Simulation summary

LiInS2, (11-20) film, about 8 Å thick (on the ordered crystal's own axes), with O for the outermost S / HSE06@PBE / theoretical band gap Eg: 3.42 eV
Cs2Na2SiO4 (P-1, triclinic) / PBE (remark: doubtful) / harmonic mean of the directional hole effective masses: 7.672 m₀
TiVNb2O8 (C222, orthorhombic) / PBE / volume: 12.5 Å^3/atom
GaScAl2O6 (Imm2), N substituting for O (next to 2 Al and 1 Sc), 1 in 24 / r2SCAN / total spin magnetic moment of the cell: 1 μ_B / highest spin moment of any atom: 0.565 μ_B
TiMo2SiC4 (P3m1, trigonal) / PBEsol / density of electronic states g(E) within roughly 0.4 eV on either side of the Fermi level: 0.487 states/eV per atom
Sn2SeS3, neutral S-on-Sn antisite (next to 4 S and 2 Se) in a sheet, 36-atom cell, from the pure elements / PBE / defect formation enthalpy ΔHf: 2.70 eV
Nb3S2O2 (Pm, monoclinic), P atom occupying a S lattice site (site 3 of 4), 12.5% P / LDA / density of electronic states g(E) within roughly 0.4 eV on either side of the Fermi level: 0.398 states/eV per atom
ScInN2 (P4/mmm) / PBE / volume: 12.3 Å^3/atom